Relaxed structures from a DFT study of these cases:
- (cyclopentadienyl)tris(dimethylamido)hafnium adsorbed on a full inhibitor layer of 1,2,4-triazole (bound by triazole + OH* → C2H2N3* + H2O; 4.2 per nm²) on amorphous HfO2 with 6.7 OH per nm²
- the reaction [C2H2N3]* + HfCp(NMe2)3 → NMe2* + [C2H2N3]Hf(C5H5)(NMe2)2* (HfCp(NMe2)3 = (cyclopentadienyl)tris(dimethylamido)hafnium) at a full inhibitor layer of 1,2,4-triazole (bound by triazole + OH* → C2H2N3* + H2O; 4.2 per nm²) on amorphous HfO2 with 6.7 OH per nm²
- the reaction O-H* + HfCp(NMe2)3 → O-Hf(C5H5)(NMe2)2* + HNMe2 (HfCp(NMe2)3 = (cyclopentadienyl)tris(dimethylamido)hafnium) at a full inhibitor layer of 1,2,4-triazole (bound by triazole + OH* → C2H2N3* + H2O; 4.2 per nm²) on amorphous HfO2 with 6.7 OH per nm²
- (cyclopentadienyl)tris(dimethylamido)hafnium adsorbed on a full inhibitor layer of 1,2,4-triazole (bound by triazole + OH* → C2H2N3* + H2O; 4.2 per nm²), less one molecule per cell, on amorphous HfO2 with 6.7 OH per nm²
- the reaction O-H* + HfCp(NMe2)3 → O-Hf(C5H5)(NMe2)2* + HNMe2 (HfCp(NMe2)3 = (cyclopentadienyl)tris(dimethylamido)hafnium) at a full inhibitor layer of 1,2,4-triazole (bound by triazole + OH* → C2H2N3* + H2O; 4.2 per nm²), less one molecule per cell, on amorphous HfO2 with 6.7 OH per nm²
- the reaction [C2H2N3]* + HfCp(NMe2)3 → NMe2* + [C2H2N3]Hf(C5H5)(NMe2)2* (HfCp(NMe2)3 = (cyclopentadienyl)tris(dimethylamido)hafnium) at a full inhibitor layer of 1,2,4-triazole (bound by triazole + OH* → C2H2N3* + H2O; 4.2 per nm²), less one molecule per cell, on amorphous HfO2 with 6.7 OH per nm²

They can include metastable forms and reference structures, such as a clean host or a free molecule. Learned potentials proposed many of the starting structures, and made any amorphous part.

A slab (C19H41Hf29N15O59), relaxed in r2SCAN+rVV10 with the first 49 atoms held:
163
Lattice="11.0452 0 0 -0.3012 10.8186 0 0 0 32.5" pbc="T T F"
H 3.936 6.808 6
O 4.147 7.473 6.655
H 0.503 1.544 7.021
H 2.618 3.776 7.005
O 1.034 0.885 7.479
O 1.971 3.436 7.627
H 6.892 8.544 7.691
O 1.544 9.102 7.869
O 9.528 8.735 8.066
Hf 3.057 7.979 8.209
H 4.377 10.627 8.22
O 2.018 6.307 8.3
O 4.565 9.685 8.312
O 6.901 8.257 8.61
Hf -0.088 9.996 8.559
O 10.165 4.413 8.75
Hf 2.333 1.742 8.914
O 4.261 1.958 8.916
Hf 1.026 4.792 8.981
H 6.879 6.044 8.958
O 9.872 0.572 9.287
O 6.962 5.309 9.578
O 7.571 2.533 9.751
Hf 8.725 8.243 9.782
O 1.72 0.124 9.932
Hf 5.617 9.168 10.042
O 1.548 3.061 10.13
Hf 8.717 4.309 10.109
O 3.958 7.954 10.117
Hf 5.618 2.347 10.356
O 9.403 6.454 10.389
O 10.53 9.066 10.431
O 5.564 0.263 10.567
Hf 8.797 1.012 10.78
O 7.66 9.826 10.836
O 0.983 5.385 10.872
O 5.046 4.194 10.951
O 6.887 7.56 10.973
O 9.74 2.813 11.216
Hf 6.206 5.764 11.69
O 1.466 8.172 11.661
Hf 0.733 10.249 11.7
Hf -0.152 6.857 11.828
Hf 0.517 3.438 11.92
O 7.726 4.499 11.956
O 4.279 2.079 12.061
O 6.846 1.814 12.203
Hf 3.387 7.977 12.179
O 5.192 9.052 12.168
O 10.012 0.156 12.206
O 1.053 1.47 12.334
O 4.174 6.108 12.381
O 10.32 5.045 12.629
O 2.84 10.184 12.554
Hf 5.118 0.283 12.7
Hf 3.999 3.927 12.785
O 9.374 8.091 12.79
Hf 7.35 8.716 12.798
O 2.078 4.07 13.156
Hf 7.608 3.129 13.527
O 6.734 6.886 13.466
O 6.638 10.471 13.632
O 5.812 4.354 13.656
O 0.454 9.875 13.693
Hf 10.792 0.997 13.931
O 0.403 6.888 13.926
O -0.027 3.09 14.038
O 8.894 1.692 14.158
O 3.017 8.154 14.241
O 4.353 0.315 14.644
H 5.788 4.745 14.578
O 8.343 4.781 14.607
Hf 10.335 5.127 14.653
Hf 10.158 8.557 14.725
Hf 2.251 10.068 14.738
O 3.774 3.007 14.755
O 7.925 8.715 14.901
O 6.654 2.102 15.029
O 1.579 1.126 15.052
Hf 1.789 3.163 15.054
Hf 7.933 0.245 15.26
Hf 7.538 6.593 15.317
O 9.614 10.48 15.314
Hf 1.944 6.871 15.453
O 1.106 4.994 15.584
O 9.559 6.795 15.687
O 3.592 5.844 15.833
O 0.921 8.649 15.827
Hf 4.956 1.824 15.989
O 6.263 5.341 16.125
N 10.074 3.694 16.537
O 6.483 0.346 16.74
N 0.081 2.819 16.742
H 7.99 3.432 16.702
C 8.977 3.005 16.808
N 2.693 10.339 16.983
C 10.567 1.675 17.114
N 9.217 1.723 17.151
H 0.102 0.787 17.313
O 4.724 3.267 17.338
Hf 4.702 5.266 17.326
N 3.775 0.563 17.393
N 6.987 7.572 17.353
H 6.096 10.625 17.539
N 1.799 6.707 17.684
H 8.375 9.115 17.777
N 5.743 7.312 17.869
C 7.411 8.667 17.978
H 1.443 9.051 18.083
C 2.15 9.856 18.105
H -0.189 7.202 18.188
N 2.869 6.315 18.444
C 0.791 6.903 18.531
C 3.668 0.608 18.719
C 5.506 8.289 18.743
N 6.523 9.161 18.854
H 6.434 3.121 19.006
H 2.936 3.477 18.967
H 7.951 1.307 19.213
H 8.863 3.454 19.236
N 2.554 10.49 19.213
H 4.182 1.355 19.306
H 4.57 8.374 19.278
O 5.158 5 19.465
H 7.837 4.866 19.571
C 2.416 6.346 19.701
H 1.926 2.307 19.819
H 5.335 5.89 19.785
N 1.129 6.698 19.808
N 6.892 3.007 19.914
C 2.351 3.32 19.873
C 8.1 3.862 19.902
H 1.507 4.022 19.878
H 6.413 0.946 20.029
C 7.29 1.588 20.036
H 3.024 6.039 20.537
H 8.517 3.912 20.908
H 7.811 1.444 20.981
N 3.175 3.45 21.062
Hf 5.165 3.815 21.346
H 3.614 1.059 21.444
H 7.371 6.34 21.431
H 4.805 7.107 21.58
H 4.713 10.81 21.583
C 4.468 0.816 22.069
C 6.617 5.914 22.077
H 1.806 2.264 22.155
C 2.345 3.218 22.236
C 5.268 6.314 22.151
N 5.324 1.97 22.294
H 1.593 4.013 22.348
H 6.874 0.649 22.877
H 4.091 0.417 23.023
C 6.812 4.869 23.007
H 2.946 3.174 23.147
C 4.62 5.516 23.121
C 6.361 1.559 23.223
H 7.749 4.372 23.209
H 7.121 2.326 23.365
H 3.581 5.585 23.405
C 5.578 4.625 23.659
H 5.937 1.316 24.211
H 5.4 3.891 24.429

A slab (C17H34Hf29N14O59), relaxed in r2SCAN+rVV10 with the first 49 atoms held:
153
Lattice="11.0452 0 0 -0.3012 10.8186 0 0 0 32.5" pbc="T T F"
H 3.936 6.808 6
O 4.147 7.473 6.655
H 0.503 1.544 7.021
H 2.618 3.776 7.005
O 1.034 0.885 7.479
O 1.971 3.436 7.627
H 6.892 8.544 7.691
O 1.544 9.102 7.869
O 9.528 8.735 8.066
Hf 3.057 7.979 8.209
H 4.377 10.627 8.22
O 2.018 6.307 8.3
O 4.565 9.685 8.312
O 6.901 8.257 8.61
Hf -0.088 9.996 8.559
O 10.165 4.413 8.75
Hf 2.333 1.742 8.914
O 4.261 1.958 8.916
Hf 1.026 4.792 8.981
H 6.879 6.044 8.958
O 9.872 0.572 9.287
O 6.962 5.309 9.578
O 7.571 2.533 9.751
Hf 8.725 8.243 9.782
O 1.72 0.124 9.932
Hf 5.617 9.168 10.042
O 1.548 3.061 10.13
Hf 8.717 4.309 10.109
O 3.958 7.954 10.117
Hf 5.618 2.347 10.356
O 9.403 6.454 10.389
O 10.53 9.066 10.431
O 5.564 0.263 10.567
Hf 8.797 1.012 10.78
O 7.66 9.826 10.836
O 0.983 5.385 10.872
O 5.046 4.194 10.951
O 6.887 7.56 10.973
O 9.74 2.813 11.216
Hf 6.206 5.764 11.69
O 1.466 8.172 11.661
Hf 0.733 10.249 11.7
Hf -0.152 6.857 11.828
Hf 0.517 3.438 11.92
O 7.726 4.499 11.956
O 4.279 2.079 12.061
O 6.846 1.814 12.203
Hf 3.387 7.977 12.179
O 5.192 9.052 12.168
O 10.003 0.159 12.215
O 1.049 1.468 12.334
O 4.174 6.113 12.378
O 10.323 5.046 12.632
O 2.837 10.188 12.553
Hf 5.112 0.285 12.696
Hf 3.993 3.928 12.781
O 9.374 8.091 12.788
Hf 7.351 8.72 12.794
O 2.073 4.08 13.154
Hf 7.6 3.13 13.532
O 6.736 6.888 13.462
O 5.812 4.36 13.641
O 6.635 10.473 13.632
O 0.45 9.875 13.697
Hf 10.792 1.002 13.939
O 0.402 6.891 13.93
O -0.019 3.092 14.041
O 8.894 1.704 14.179
O 3.005 8.16 14.239
O 4.349 0.308 14.65
H 5.793 4.744 14.567
O 8.35 4.777 14.604
O 3.779 2.988 14.712
Hf 10.34 5.121 14.658
Hf 10.151 8.559 14.725
Hf 2.242 10.068 14.745
O 7.929 8.716 14.893
O 6.641 2.114 15.038
O 1.584 1.128 15.053
Hf 1.799 3.167 15.058
Hf 7.93 0.247 15.255
Hf 7.54 6.585 15.304
O 9.611 10.485 15.321
Hf 1.937 6.879 15.452
O 1.115 5 15.589
O 9.554 6.794 15.686
O 3.608 5.86 15.768
O 0.911 8.644 15.839
Hf 4.936 1.808 15.984
O 6.272 5.304 16.096
N 10.091 3.695 16.548
O 6.489 0.351 16.733
N 0.101 2.82 16.727
H 8.013 3.442 16.806
C 9.003 3.015 16.883
N 2.68 10.319 16.989
C 10.597 1.685 17.144
N 9.252 1.74 17.242
Hf 4.686 5.23 17.249
H 0.138 0.798 17.334
O 4.52 3.261 17.292
N 6.949 7.582 17.31
N 3.819 0.496 17.396
H 6.077 10.611 17.515
N 1.847 6.668 17.706
N 5.696 7.326 17.806
H 8.348 9.105 17.775
C 7.378 8.661 17.958
H 1.389 9.078 18.097
C 2.133 9.85 18.116
H -0.129 7.161 18.254
N 2.902 6.179 18.432
C 0.843 6.809 18.567
C 3.746 0.533 18.724
C 5.46 8.288 18.697
N 6.487 9.145 18.835
H 7.214 1.319 19.102
H 4.525 8.365 19.234
N 2.592 10.45 19.223
H 4.341 1.227 19.3
O 5.468 5.047 19.356
H 7.542 3.005 19.463
H 5.855 5.923 19.475
C 2.446 6.1 19.686
H 3.44 3.084 19.843
N 1.168 6.471 19.821
C 7.315 2.035 19.924
H 8.192 1.734 20.519
H 3.065 5.754 20.502
H 1.965 3.641 20.619
H 5.782 0.027 20.705
N 6.104 2.112 20.726
C 2.899 3.094 20.8
H 2.652 2.054 21.047
Hf 5.554 4.004 21.149
H 8.48 5.187 21.073
C 5.816 0.867 21.409
H 6.596 7.075 21.416
C 7.672 5.156 21.791
H 4.856 0.929 21.924
N 3.69 3.734 21.852
C 6.676 6.149 21.97
H 6.594 0.629 22.152
C 7.433 4.122 22.729
H 8.02 3.223 22.844
H 2.039 4.582 22.849
C 2.902 3.931 23.046
C 5.814 5.726 23.002
H 2.51 2.976 23.421
H 4.945 6.257 23.358
C 6.276 4.468 23.468
H 3.499 4.385 23.836
H 5.827 3.875 24.251

A slab (C19H41Hf29N15O59), relaxed in r2SCAN+rVV10 with the first 49 atoms held:
163
Lattice="11.0452 0 0 -0.3012 10.8186 0 0 0 32.5" pbc="T T F"
H 3.936 6.808 6
O 4.147 7.473 6.655
H 0.503 1.544 7.021
H 2.618 3.776 7.005
O 1.034 0.885 7.479
O 1.971 3.436 7.627
H 6.892 8.544 7.691
O 1.544 9.102 7.869
O 9.528 8.735 8.066
Hf 3.057 7.979 8.209
H 4.377 10.627 8.22
O 2.018 6.307 8.3
O 4.565 9.685 8.312
O 6.901 8.257 8.61
Hf -0.088 9.996 8.559
O 10.165 4.413 8.75
Hf 2.333 1.742 8.914
O 4.261 1.958 8.916
Hf 1.026 4.792 8.981
H 6.879 6.044 8.958
O 9.872 0.572 9.287
O 6.962 5.309 9.578
O 7.571 2.533 9.751
Hf 8.725 8.243 9.782
O 1.72 0.124 9.932
Hf 5.617 9.168 10.042
O 1.548 3.061 10.13
Hf 8.717 4.309 10.109
O 3.958 7.954 10.117
Hf 5.618 2.347 10.356
O 9.403 6.454 10.389
O 10.53 9.066 10.431
O 5.564 0.263 10.567
Hf 8.797 1.012 10.78
O 7.66 9.826 10.836
O 0.983 5.385 10.872
O 5.046 4.194 10.951
O 6.887 7.56 10.973
O 9.74 2.813 11.216
Hf 6.206 5.764 11.69
O 1.466 8.172 11.661
Hf 0.733 10.249 11.7
Hf -0.152 6.857 11.828
Hf 0.517 3.438 11.92
O 7.726 4.499 11.956
O 4.279 2.079 12.061
O 6.846 1.814 12.203
Hf 3.387 7.977 12.179
O 5.192 9.052 12.168
O 9.985 0.173 12.217
O 1.018 1.485 12.34
O 4.163 6.119 12.375
O 2.815 10.19 12.528
O 10.316 5.049 12.619
Hf 5.154 0.283 12.662
Hf 4.038 3.943 12.789
O 9.352 8.104 12.789
Hf 7.328 8.75 12.795
O 2.098 4.004 13.23
O 6.716 6.895 13.459
Hf 7.538 3.132 13.552
O 5.818 4.286 13.579
O 6.617 10.459 13.629
O 0.437 9.889 13.689
Hf 10.745 1.05 13.941
O 0.362 6.918 13.914
O -0.051 3.134 14.127
O 8.859 1.721 14.243
O 2.953 8.221 14.23
O 4.247 0.407 14.545
O 8.317 4.779 14.634
Hf 10.311 5.104 14.625
Hf 10.096 8.57 14.709
Hf 2.195 10.121 14.703
H 5.9 4.746 14.934
O 7.906 8.668 14.945
O 3.885 3.145 14.965
O 1.547 1.182 15.08
O 6.669 2.068 15.191
Hf 1.82 3.205 15.185
Hf 7.505 6.575 15.269
O 9.626 10.479 15.256
Hf 7.944 0.209 15.397
Hf 1.845 6.96 15.401
O 1.048 5.085 15.608
O 3.584 5.997 15.569
O 9.514 6.786 15.683
Hf 4.931 1.668 15.938
O 6.094 5.163 15.87
O 0.868 8.685 15.852
O 5.783 10.681 16.366
N 10.08 3.834 16.708
N 0.091 2.989 16.889
Hf 4.367 5 16.948
N 2.597 10.457 17.042
O 2.755 3.595 17.153
H 5.708 10.203 17.193
N 6.728 7.156 17.337
H 6.301 3.29 17.401
H 10.254 10.66 17.371
N 8.526 0.385 17.476
N 3.688 0.661 17.499
O 5.354 3.141 17.527
H 2.063 3.898 17.748
N 1.898 6.753 17.706
H 7.926 8.825 17.799
C 9.477 3.93 17.869
H 8.61 4.55 18.032
N 5.676 6.571 18.011
H 1.06 9.391 17.992
C 0.072 2.618 18.148
C 7.147 8.149 18.116
C 1.818 10.145 18.077
C 9.442 10.722 18.091
H 6.742 1.299 18.168
N 2.882 6.068 18.366
H 0.032 7.491 18.357
C 7.605 0.751 18.538
H 0.786 1.929 18.574
C 0.95 6.981 18.611
H 9.338 9.723 18.571
C 3.34 0.873 18.764
N 10.095 3.191 18.835
H 10.065 0.549 18.923
C 5.563 7.274 19.14
H 6.916 10.703 19.101
N 2.358 0.063 19.176
H 8.097 1.396 19.278
N 6.459 8.257 19.262
H 3.819 1.633 19.363
C 2.453 5.958 19.624
H 7.804 5.696 19.752
N 1.251 6.509 19.829
H 4.801 7.068 19.874
H 7.605 3.955 20.05
H 1.851 3.377 20.194
H 3.035 5.467 20.392
C 7.764 4.932 20.539
C 1.313 3.223 21.117
Hf 9.851 3.165 21.07
H 6.869 5.122 21.146
H 7.849 10.554 21.137
H 1.115 1.009 21.158
H 9.309 7.01 21.201
H 9.845 0.155 21.346
H 6.42 1.476 21.348
N 8.977 4.938 21.347
N 8.494 1.762 21.623
C 0.912 1.962 21.631
C 8.84 0.351 21.724
H 0.991 5.292 21.851
C 7.12 1.962 22.043
C 0.886 4.229 22.009
C 9.192 6.228 21.962
H 6.871 3.021 22.101
H 10.091 6.215 22.573
H 8.339 6.506 22.595
H 8.791 0.008 22.768
C 0.231 2.195 22.848
H 6.948 1.526 23.037
C 0.202 3.595 23.074
H 10.832 1.443 23.48
H 10.775 4.09 23.91

A slab (C19H41Hf29N15O59), relaxed in r2SCAN+rVV10 with the first 49 atoms held:
163
Lattice="11.0452 0 0 -0.3012 10.8186 0 0 0 32.5" pbc="T T F"
H 3.936 6.808 6
O 4.147 7.473 6.655
H 0.503 1.544 7.021
H 2.618 3.776 7.005
O 1.034 0.885 7.479
O 1.971 3.436 7.627
H 6.892 8.544 7.691
O 1.544 9.102 7.869
O 9.528 8.735 8.066
Hf 3.057 7.979 8.209
H 4.377 10.627 8.22
O 2.018 6.307 8.3
O 4.565 9.685 8.312
O 6.901 8.257 8.61
Hf -0.088 9.996 8.559
O 10.165 4.413 8.75
Hf 2.333 1.742 8.914
O 4.261 1.958 8.916
Hf 1.026 4.792 8.981
H 6.879 6.044 8.958
O 9.872 0.572 9.287
O 6.962 5.309 9.578
O 7.571 2.533 9.751
Hf 8.725 8.243 9.782
O 1.72 0.124 9.932
Hf 5.617 9.168 10.042
O 1.548 3.061 10.13
Hf 8.717 4.309 10.109
O 3.958 7.954 10.117
Hf 5.618 2.347 10.356
O 9.403 6.454 10.389
O 10.53 9.066 10.431
O 5.564 0.263 10.567
Hf 8.797 1.012 10.78
O 7.66 9.826 10.836
O 0.983 5.385 10.872
O 5.046 4.194 10.951
O 6.887 7.56 10.973
O 9.74 2.813 11.216
Hf 6.206 5.764 11.69
O 1.466 8.172 11.661
Hf 0.733 10.249 11.7
Hf -0.152 6.857 11.828
Hf 0.517 3.438 11.92
O 7.726 4.499 11.956
O 4.279 2.079 12.061
O 6.846 1.814 12.203
Hf 3.387 7.977 12.179
O 5.192 9.052 12.168
O 9.988 0.172 12.209
O 1.022 1.482 12.34
O 4.159 6.118 12.373
O 2.819 10.189 12.531
O 10.313 5.045 12.606
Hf 5.149 0.283 12.666
Hf 4.035 3.948 12.791
O 9.347 8.1 12.789
Hf 7.325 8.749 12.798
O 2.096 4.002 13.235
O 6.705 6.897 13.459
Hf 7.533 3.132 13.553
O 5.815 4.287 13.583
O 6.612 10.458 13.638
O 0.44 9.885 13.688
Hf 10.744 1.05 13.933
O 0.362 6.915 13.909
O -0.051 3.132 14.123
O 8.858 1.725 14.247
O 2.953 8.218 14.234
O 4.248 0.394 14.561
O 8.307 4.792 14.612
Hf 10.302 5.106 14.613
Hf 10.092 8.56 14.707
Hf 2.19 10.113 14.708
H 5.915 4.727 14.939
O 3.882 3.156 14.968
O 7.89 8.664 14.951
O 1.526 1.18 15.098
O 6.663 2.067 15.188
Hf 1.806 3.205 15.196
O 9.608 10.47 15.213
Hf 7.493 6.576 15.27
Hf 7.942 0.218 15.396
Hf 1.848 6.951 15.404
O 1.036 5.086 15.61
O 3.583 5.976 15.559
O 9.502 6.782 15.679
O 0.855 8.668 15.85
Hf 4.921 1.678 15.947
O 6.106 5.138 15.882
O 5.813 10.759 16.437
N 9.997 3.833 16.602
Hf 4.363 4.96 16.929
N 0.029 3.079 16.956
N 2.592 10.405 17.038
O 2.748 3.543 17.13
H 5.599 10.108 17.107
H 10.394 10.767 17.226
N 6.679 7.171 17.325
N 8.632 0.346 17.464
N 3.623 0.666 17.462
O 5.318 3.09 17.581
H 6.279 3.183 17.617
C 9.237 3.935 17.666
H 8.303 4.478 17.67
N 1.934 6.736 17.715
H 2.087 3.782 17.785
H 7.803 8.902 17.776
N 5.619 6.576 17.979
H 1.049 9.345 17.992
C 9.605 10.684 17.967
C 7.028 8.211 18.079
C 1.772 10.133 18.056
C 10.916 2.778 18.227
H 6.83 1.017 18.339
H 0.042 7.444 18.315
H 9.569 9.621 18.294
N 2.85 5.95 18.356
C 7.817 0.646 18.606
C 0.928 6.882 18.574
C 3.194 0.953 18.686
N 9.773 3.305 18.743
H 0.567 2.163 18.776
H 10.22 0.413 18.865
N 2.223 0.137 19.107
C 5.429 7.32 19.071
H 8.292 1.431 19.232
H 3.597 1.783 19.245
N 6.281 8.343 19.185
H 7.37 10.606 19.285
H 8.118 5.475 19.572
C 2.327 5.697 19.558
N 1.126 6.256 19.742
H 9.487 6.588 19.673
H 4.643 7.113 19.779
H 5.509 1.882 20.13
H 5.256 4.338 20.231
H 2.842 5.099 20.298
C 8.723 6.075 20.267
H 0.508 1.342 20.731
H 8.045 6.827 20.688
H 6.872 1.124 20.941
N 6.938 3.244 20.869
Hf 8.98 3.338 20.854
C 6.21 1.987 20.965
C 5.997 4.334 21.046
H 6.489 5.303 21.06
H 9.191 0.21 21.251
N 9.328 5.251 21.305
C 10.829 1.707 21.447
C 9.588 1.086 21.743
H 10.754 6.712 21.773
H 5.63 1.947 21.899
H 5.441 4.224 21.989
C -0.068 2.815 22.31
H 0.761 3.507 22.317
C 10.012 6.081 22.272
C 8.972 1.81 22.788
H 9.3 6.731 22.798
H 10.528 5.471 23.011
C 9.825 2.887 23.133
H 8.011 1.596 23.231
H 9.623 3.629 23.889
